- GaN (space group P6_3mc) doped with 6.1×10²⁰ cm⁻³ of Zr replacing 1.39% of the Ga atoms, periodic neutral impurities, r2SCAN lattice of the undoped host, spin-orbit coupling neglected: TASK on r²SCAN geometries (remark: not checked against measurements) Fermi energy measured from the bottom of the conduction band 0.925 eV
- gas-phase oxidative addition of CH4 to Ru(CH2CHCH2)2 to form RuH(CH2CHCH2)2(CH3): ωB97X-D3(BJ) (remark: a species has a lower, rearranged form) entropy change of the reaction at 298 K and 1 bar -149.2 J/(mol K), ZPE correction to ΔH_rxn 6.3 kJ mol⁻¹